DFT results

BaPr$_{2}$CuO$_{5}$ (No. 127) / DFT-r2SCAN / modulus of elasticity in shear 63.0 GPa / E 163 GPa / Poisson's ratio σ 0.29 / ρ 6.96 g/cc / B 131 GPa / universal anisotropy index A^U 0.30